When AsCdP (I212121) is calculated with DFT (r2SCAN), the phonon frequency ω of the mode with the highest Raman intensity is 327 cm^-1, the integrated intensity of the strongest Raman line as a percentage of the total is 37, the Raman efficiency (strongest line) is 3700 ×10⁻⁹ per cm per sr, the total Raman scattering efficiency S is 9800 ×10⁻⁹ per cm per sr and the average high-frequency dielectric constant ε∞ is 11.00.

When BaAu2SnSe3S (P1) is calculated with r2SCAN+rVV10 and r2SCAN, the phonon frequency ω of the mode with the highest Raman intensity is 196 cm^-1, the integrated intensity of the strongest Raman line as a percentage of the total is 43, the Raman efficiency (strongest line) is 8600 ×10⁻⁹ per cm per sr, the total Raman scattering efficiency S is 20000 ×10⁻⁹ per cm per sr and the average high-frequency dielectric constant ε∞ is 7.13.